DFT results

* monoclinic Cd2Hg3Se3Te2 (Cm), phosphorus-on-selenium substitution (site 3 of 3), 1-in-9 replacement: r²SCAN+SOC (remark: doubtful: it includes the strain energy of another functional's geometry) substitution energy 1.24 eV
* tetragonal MnFeGa (I4mm), (110) surface plane, 3.7 Å slab: HSE06 hybrid DFT net magnetic moment 2.39 μB per atom
* rhombohedral Ga3Al5P7As (R3m), neutral missing phosphorus atom (site 3 of 7), 48-atom supercell, referenced to the pure elements: DFT (PBEsol) formation energy 3.48 eV
* L12 NbRu3 (Pm-3m), zinc-on-niobium substitution, 1-in-8 replacement: BLYP density of states within about 0.4 eV of the Fermi level 1.139 states/eV per atom